First-principles data

According to B2GP-PLYP-D3(BJ)//ωB97X-D3(BJ), gaseous Zr(NMe2)3(OSiH3) (name: tris(dimethylamido)(siloxo)zirconium) (remark: not checked against measurements; the ion is at best metastable) has an adiabatic electron affinity (AEA) of -0.44 eV and a negative-ion vertical detachment energy of 0.59 eV.
According to r²SCAN, a pair made of a substitutional Ti impurity at the Zr site and a substitutional N impurity at the O site in baddeleyite (ZrO2) (most stable configuration of each charge state) (remark: its two charges lie on unlike sites or axes; not checked against measurements) has a (2+/1-) charge transition level above the VBM of 1.24 eV, a d(ET − EV)/dp, +2/-1 level of 1 meV/GPa and a pressure coefficient of the depth of the (+2/-1) charge transition level below the conduction band edge of 0 meV/GPa.
According to ωB97X-D3(BJ), the gas-phase protolysis SiH(N(CH3)2)(OCH3)2 + CH3OH → Si(N(CH3)2)(OCH3)3 + H2 has an activation entropy ΔS‡ at 298 K and 1 bar for the singlet pathway from isolated reactants of -182.3 J/(mol K) and a zero-point energy correction to the activation enthalpy from separated reactants (singlet pathway) of -4.3 kJ/mol.
According to r²SCAN, V_Al near the Al2O3/Al0.25Ga0.75N(0001) interface (3.4 Å into the Al0.25Ga0.75N from interface 1 (Ga-face (0001) Al0.25Ga0.75N against Al2O3), site bonded to 4 N) (remark: one site in one model; the defect moves or rebonds away from this site; a broken-symmetry spin state; the same calculation in HSE06 missed its lab check) has an effective correlation energy U (negative for negative-U behavior), charge state +2 of -0.70 eV and an effective correlation energy U (negative for negative-U behavior), charge state +1 of 0.36 eV.
According to r2SCAN ΔSCF on r2SCAN+rVV10 geometries, a C atom (in C2H7OSi; bonded to 3 H and Si; one of 2 alike) of reacted SiMe3(OH) (split into C2H7OSi (on Al and O) and CH3 (on Al)) on bare (0001) surface of α-Al2O3 (adsorption density 0.73 nm⁻²) (remark: not checked against measurements; other products may be lower) has a core-level C 1s binding-energy shift (relative to C bonded to 3 H and Si in gaseous SiMe3(OH)) of -0.37 eV.
According to optB88-vdW//rev-vdW-DF2, the reaction HCOOH* → HCO* + OH* on Ir(211) precovered with 1.6 hfac per nm² (1.82 nm² cell, hfac: hexafluoroacetylacetonate) (remark: not checked against measurements) has a reaction energy with each species adsorbed separately of -0.58 eV.
According to r2SCAN with HSE06 band edges, a substitutional Ge impurity at the P site in ordered In0.5Al0.5P (P-4m2, #115) (at the chemical-potential limit giving the lowest formation energy, Δμ(Ge) = 0 eV, Δμ(P) = -0.76 eV (elemental references)) (remark: the defect may not keep this charge in a larger cell; not checked against measurements) has a formation energy (charge +2, Fermi level at VBM) of 1.69 eV.
According to r²SCAN, a Ga atom (bonded to 4 O; 3.12 Å from the defect) at interstitial H (charge -1; as H on metal; nearest metals In at 1.9 Å, Ga at 1.9 Å, Zn at 2.0 Å, Ga at 3.1 Å and Ga at 3.3 Å) in amorphous oxide with a metal composition of In:Ga:Zn = 1:3:2 (remark: such values missed their lab check; a learned potential made the glass; usually not the lowest form at this charge) has a ⁷¹Ga QCC (C_Q) of 15.0 MHz and a quadrupolar asymmetry of 0.70.
According to RPBE, Si at the coincidence-site interface formed by Cu(111) and wurtzite-type AlN(0001) with Al termination (1 solute per 0.72 nm², 13:9 surface unit cell match, twist angle 13.9°, AlN strain -2.2% and -2.2%) (remark: not checked against measurements; an idealized interface, with no sites tried inside the AlN) has a lowest segregation energy, referenced to a substitutional site in bulk Cu (negative values favour segregation) of -0.24 eV.
According to GGA-PBEsol, the band of the W-F stretch of F bonded to W (the higher in wavenumber of 2 such; one mode per cell) at the reacting site after the step O-H* + O-WF5* → (O)2WF4* + HF (earlier: WF6 binds at O-H and loses F as HF) on amorphous InGaZnO4 with a surface OH density of 6.9 nm⁻² (cell area 1.2 nm²) (remark: not checked against measurements; one small patch, and a learned potential made the glass; the product may have lower forms; rough, from few k-points) has an IR intensity per cell summed over both in-plane directions of 17 km/mol.
According to r2SCAN+rVV10, a single Al adatom at a close-packed step of Au(100) (remark: this method missed its lab check on barriers) has a migration barrier on the upper terrace, by hopping of 0.984 eV, a diffusion barrier for hopping along the lower step edge of 0.656 eV, an E_hop for descent over the step (from the upper edge) of 1.039 eV, an ESB for a descending hop (descent transition state relative to terrace transition state) of 0.105 eV, a step-edge exchange barrier for downward transport, referenced to the adatom at the upper edge of 0.410 eV and an Ehrlich–Schwöbel barrier via atomic exchange (saddle-point energy at the step minus that on the terrace) of -0.524 eV.
According to PBEsol on r2SCAN+rVV10 geometries, (001)-oriented polar orthorhombic Hf0.5Zr0.5O2 (space group Pca2_1) between short-circuited nitrogen-terminated HfN(111) electrodes (tFE = 8 cation layers, ordered cations, B1-HfN strained to the FE lattice, abrupt monodomain model, P vs. cubic fluorite) (remark: not checked against measurements; the electrode is strained by up to 5.3%; an electrode reconstructed; sensitive to spin) has an out-of-plane electric field E_film (negative if opposed to the polarization P) of -3.6 MV/cm.
According to HSE, a pair made of a substitutional W impurity at the Hf site and a substitutional Al impurity at the Zr site in ordered Hf0.5Zr0.5O2 (Pc, #7) (ordered alloy, ground-state structure in each charge state) (remark: the supercell may bias an open shell's anisotropy; its two charges lie on unlike sites or axes; it may have changed its form; not checked against measurements) has a (+1/0) charge transition level above the VBM at +1.5% hydrostatic volume change of 3.411 eV.
According to ωB97M-V/C-PCM//B3LYP-D4, Si–Si bond oxidation by H2SO5 in water at a SiF2-Si edge site of the H-capped Si10 cage cluster modeling Si(100) (3 extra explicit H2O, preassociated etchant at 1 mol/L, multistep oxidation) (remark: this method missed its lab check) has a Gibbs energy change ΔG for forming the prereaction complex from the separated reactants at 25 °C of 32.9 kJ/mol, a ΔG at 25 °C from the separated reactants to the first transition state (Si–O bond formation with hydrogen transfer) of 87.4 kJ/mol, a Gibbs free energy of the intermediate (adduct) relative to the separated reactants at 25 °C of 83.7 kJ/mol, a second transition-state free energy at 25 °C for silicon–oxygen bond formation with hydrogen transfer and cleavage of the Si–Si and O–O bonds, referenced to infinitely separated reactants of 111.4 kJ/mol and a ΔG(separated reactants → product complex) at 25 °C of -502.9 kJ/mol.
At the HSE06 on r2SCAN geometries level, an O atom (bonded to 2 Ga and 1 Zn; to 3 Ga and 1 Zn without the defect; 3.80 Å from the defect) at an O vacancy holding two H (charge 0; as two H on metals; the missing O was bonded to 3 Ga; nearest metals Ga at 1.9 Å, Ga at 2.1 Å, Ga at 2.6 Å, Ga at 3.0 Å and Ga at 3.4 Å) in amorphous Ga-Zn-O with Ga:Zn = 5:1 (remark: such values missed their lab check; a learned potential made the glass) shows a C_Q(¹⁷O) of -2.89 MHz.
At the r2SCAN+rVV10 level, the band of the skeletal bend at CH bonded to two C and Ir (mixed with the antisymmetric Ir-C stretch of CH bonded to two C and Ir; the lower in wavenumber of 2 such; one mode per cell) at the reacting site after the step O-H* + Ir(EtCp)(cod) → O-Ir(cod)* + EtCpH (cod = 1,5-cyclooctadiene) on hydroxylated (101) face of α-cristobalite SiO2 with 4.9 OH nm⁻² present as single silanols (cell area 1.6 nm²) (remark: the product may have lower forms) shows a relative weight of the specified vibration in the band of 50 %.